BP (F-43m) at a substitutional Sn doping level of 6.7×10²⁰ cm⁻³ (B-site dopant fraction x = 1.56%), periodic neutral impurities, r2SCAN lattice of the undoped host, spin-orbit coupling neglected / DFT (r2SCAN) (remark: the same calculation in HSE06 missed its lab check) / computed change in Eg on adding as many electrons to the undoped host in jellium: -0.005 eV / optical effective mass of the undoped host with the same number of electrons added in a jellium background: 0.376 m₀ / unscreened plasma energy ħω_p of the undoped host at the same electron density in jellium: 1.57 eV
F-43m phase of GaSb with Si-for-Ga substitution at 6.25% of the Ga positions (doping level 1.1×10²¹ cm⁻³), ordered doping with neutral centers, lattice parameters constrained to undoped r2SCAN+rVV10 values, excluding spin-orbit coupling / DFT (r2SCAN) (remark: the same calculation in HSE06 missed its lab check) / computed change in Eg on adding as many electrons to the undoped host in jellium: 0.000 eV
InAs (F-43m) at a substitutional Hg doping level of 2.8×10²⁰ cm⁻³ (In-site dopant fraction x = 1.56%), ordered doping with neutral centers, lattice parameters constrained to undoped r2SCAN+rVV10 values, excluding spin-orbit coupling / TASK on r2SCAN geometries (remark: the same calculation in HSE06 missed its lab check) / computed Eg(charged) − Eg(neutral) for the undoped host with as many holes in jellium: 0.006 eV / increase in the optical gap ΔEg,opt (undoped host, equal hole density in jellium): 0.251 eV / hole optical mass in the jellium-doped pure host at equal carrier density: 0.452 m₀ / unscreened plasma energy of the pristine host with as many holes and a uniform compensating background charge: 0.920 eV
InN (P63mc) with Se on 1.39% of the N sites (4.5×10²⁰ cm⁻³), periodic array of neutral dopants, at the undoped r2SCAN lattice, no spin-orbit coupling / LAK on r2SCAN geometries (remark: the same calculation in HSE06 missed its lab check) / computed change in Eg on adding as many electrons to the undoped host in jellium: -0.009 eV / blue shift of the absorption edge of the undoped host at the same electron concentration in jellium: 1.274 eV / optical effective mass of the undoped host with the same number of electrons added in a jellium background: 0.325 m₀ / unscreened plasma energy ħω_p of the undoped host at the same electron density in jellium: 1.37 eV
wurtzite-phase CdSe (P6_3mc) with an Cl concentration of 2.4×10²⁰ cm⁻³ (1.39% of the Se sites), ordered doping with neutral centers, lattice parameters constrained to undoped r2SCAN+rVV10 values, excluding spin-orbit coupling / TASK on r2SCAN geometries (remark: the same calculation in HSE06 missed its lab check) / computed change in Eg on adding as many electrons to the undoped host in jellium: -0.020 eV / blue shift of the absorption edge of the undoped host at the same electron concentration in jellium: 0.759 eV / optical effective mass of the undoped host with the same number of electrons added in a jellium background: 0.274 m₀ / unscreened plasma energy ħω_p of the undoped host at the same electron density in jellium: 1.11 eV